Calculated properties

According to rev-vdW-DF2, Ag$_{6}$In$_{12}$IrLi$_{4}$Pd$_{8}$Rh [F$\bar{4}$3m] has a magnetic moment of 0.00 Bohr magnetons per atom.
At the BEEF-vdW, on RPBE's structures level, the (001) surface plane of Cu$_{2}$IrRh [P4mm] (slab: large) shows an adsorption energy ΔE_O calculated with the BEEF-vdW functional of 0.90 eV, a BEEF-vdW-computed energy of adsorption for CO of -0.94 eV and an oxygen adsorption energy minus CO adsorption energy calculated with the BEEF-vdW functional of 1.84 eV.